At the r²SCAN+rVV10 level, orthorhombic Cd3STe2 in #44 ((001) in-plane biaxial strain of -3%, no out-of-plane cell relaxation) (remark: doubtful) shows a hole effective mass mh* harmonically averaged over directions of 0.234 m_0.
At the r²SCAN level, triclinic potassium biselenite in #2 (remark: doubtful) shows a hole effective mass mh* harmonically averaged over directions of 3.037 m_0.
According to r²SCAN, PbBiSe2F in P4/nmm (remark: doubtful) has a hole effective mass mh* harmonically averaged over directions of 0.211 m_0.
According to TPSS, orthorhombic ordered W0.5Mo0.5O3 in #65 (remark: doubtful: the gap is so narrow that the bands may be inverted) has a hole effective mass mh* harmonically averaged over directions of 1.942 m_0.
At the GGA-PBEsol level, orthorhombic ordered Mg0.2Cd0.4Hg0.4Te in #44 (remark: doubtful: the gap is so narrow that the bands may be inverted) shows a hole effective mass mh* harmonically averaged over directions of 0.085 m_0.
At the r²SCAN level, orthorhombic ordered Zn0.5Cd0.5Se0.25Te0.75 in #38 shows a hole effective mass mh* harmonically averaged over directions of 0.216 m_0 and an optical transition energy (median) of 4.807 eV.
At the r²SCAN level, tetragonal As2CsMg4Sb in #123 shows a hole effective mass mh* harmonically averaged over directions of 1.262 m_0.
According to r²SCAN-L, trigonal Al3Ge2O14Sr3Ta in #150 (keeping the Sr3Ga3Ge2TaO14 lattice) (remark: doubtful) has a hole effective mass mh* harmonically averaged over directions of 3.078 m_0.
According to r²SCAN+D3(BJ)+SOC, PtN2 in Pa-3 (+1.6% biaxial strain in the (001) plane, other dimensions held) (remark: doubtful) has a hole effective mass mh* harmonically averaged over directions of 0.284 m_0.
At the LDA level, monoclinic In2MgSe2Te2 in #5 (biaxially strained by -3.6% in the (001) plane) shows a hole effective mass mh* harmonically averaged over directions of 0.200 m_0.
At the GGA-PBEsol level, orthorhombic ordered Mg0.75Hg0.25Te0.25Se0.75 in #46 shows a hole effective mass mh* harmonically averaged over directions of 0.423 m_0 and a relative energy E_rel (reference: R3m ordering) of 2.598 meV atom⁻¹.
At the r²SCAN level, orthorhombic Cd2O4Pt in #65 (remark: doubtful) shows a hole effective mass mh* harmonically averaged over directions of 1.013 m_0.